First-principles data

## IrAlO4 (Cmmm), (100) surface, 12.4 Å film
r2SCAN results
work function Φ: 7.43 eV

## Fe2PtPd(110) (P4/mmm), 3.8 Å film
PBEsol+SOC results
work function Φ: 4.94 eV

## VPt(110) (P4/mmm), 5.7 Å film
HSE06 results
work function Φ: 4.72 eV

## MgPt2Ga (P63/mmc), (11-20) surface, 10.6 Å film
HISS results
work function Φ: 4.67 eV

## Pd6CuAs(100) (I4/mmm), 10.1 Å film
r2SCAN results
work function Φ: 4.96 eV

## Sr2As(100) (I4/mmm), 9.5 Å film
PBEsol+D3(BJ) results
work function Φ: 2.36 eV

## rutile MoO2 (P42/mnm), (110) surface, 6.9 Å film
HISS results
work function Φ: 6.24 eV
observed: MoO2 (P21/c): work function 5.9 eV (photoemission spectroscopy)

## Ag3Cu2(101) (P4/nmm), 5.6 Å film
AM05 results
work function Φ: 4.34 eV

## Mg2Y3Au3In(010) (Amm2), 19.5 Å film
r2SCAN+D3(BJ)+SOC results
work function Φ: 3.51 eV

## rock-salt indium arsenide(110), 12.0 Å film
PBEsol results
work function Φ: 4.71 eV
observed: InAs (F-43m): work function 4.9 eV (single crystal, (110) face, cleaved facet)

## Ti2SnN, (11-20) film, about 8 Å thick (on the ordered crystal's own axes), with Ge for the outermost Sn
HSE06 results
remark: doubtful
work function Φ: 3.51 eV

## AgCuNiSn(100) (Ama2), 8.7 Å film
SG4 results
work function Φ: 4.50 eV